Calculated properties

With DFT (r2SCAN), we obtain for ordered ZrTa0.5Nb0.5Si2 (space group No. 10) ((100) plane strained biaxially by -1%) a first-shell Si bond distance (max.) of 2.677 Å and an εzz (z normal to the (100) plane) of 1.259 %.
With DFT (r2SCAN), we obtain for MgSiO3 (magnesium metasilicate) (space group No. 8) (under 10 GPa) a first-shell Si bond distance (max.) of 1.821 Å and a volumetric strain of -9.849 %.
With DFT (PBE), we obtain for CaMgSi (space group Pnma) a first-shell Si bond distance (max.) of 3.202 Å.
Calculations on CoPtSi2 (space group No. 26) ((001) plane strained biaxially by +1.5%) with DFT (PBEsol) yield a first-shell Si bond distance (max.) of 2.736 Å and an εzz (z normal to the (001) plane) of -1.117 %.
With DFT (PBEsol), we obtain for ordered Sn0.25Ge0.125Si0.625 (space group No. 8) (+2% [100] uniaxial strain) a first-shell Si bond distance (max.) of 2.581 Å and a ⟨ε⊥⟩ of -0.520 %.
Calculations on ordered Hf0.5Ti0.5Si2 (space group No. 38) (-0.75% [100] uniaxial strain) with DFT (PBE) yield a first-shell Si bond distance (max.) of 2.809 Å and a ⟨ε⊥⟩ of 0.219 %.
With DFT (PBE), we obtain for ordered Hf0.25Ti0.75Ge0.5Si1.5 (space group No. 3) ((001) plane strained biaxially by +1.5%) a first-shell Si bond distance (max.) of 3.369 Å and an εzz (z normal to the (001) plane) of -0.500 %.
Calculations on IrPdNi2Si2Ge2 (space group No. 6) ((001) plane strained biaxially by +0.75%) with DFT (PBEsol) yield a first-shell Si bond distance (max.) of 2.770 Å and an εzz (z normal to the (001) plane) of -0.773 %.